Computed values

When an In atom (bonded to 5 O; 3.12 Å from the defect) at an O vacancy (charge +2; the missing O was bonded to 2 In and 2 Zn; nearest metals Zn at 2.3 Å, Zn at 3.1 Å, In at 3.1 Å and In at 3.2 Å) in low-density a-InGaZnO₄ model with ρ = 5.24 g·cm⁻³ is calculated with LAK on r2SCAN geometries (remark: such values missed their lab check, which had only other elements; a learned potential made the glass), the ¹¹⁵In quadrupolar coupling constant C_Q is -278 MHz.